According to SG4, the Pt8Al(100) surface [I4/mmm] (16.5 Å thick layer) has an electronic DOS in a window of about ±0.2 eV centered on the Fermi energy of 1.078 states/eV per atom. At the HSE06 level, In on the Si site in KLaSiSe4 [P21] (1 out of 4) shows a substitutional energy of 1.7 eV. At the HISS level, V8Ir [I4/mmm] shows an electronic DOS in a window of about ±0.2 eV centered on the Fermi energy of 0.853 states/eV per atom. According to N12, Al on the Si site (site 3 of 10) in Si5C [Cm] (1 out of 30) has an electronic DOS in a window of about ±0.4 eV centered on the Fermi energy of 0.083 states/eV per atom. At the GGA-PBEsol level, the RuBiSb(110) surface [P21/c] (8.7 Å thick layer) shows a γ_surf of 1.3 J/m2. According to GGA-PBEsol, CrMn2Ni [Fm-3m] (remark: doubtful) has a lowest q = 0 optical phonon frequency ν_opt (minus sign if imaginary) of 227.3 cm-1. According to r²SCAN+rVV10, a sheet of InTaOBr4 [C2] (1 ML) (remark: doubtful: it includes the strain energy of another functional's geometry) has an E_f of -1.5 eV/atom. According to LDA, CrMnIrSi [F-43m] (remark: doubtful: it includes the strain energy of another functional's geometry) has an E_f of -0.3 eV/atom.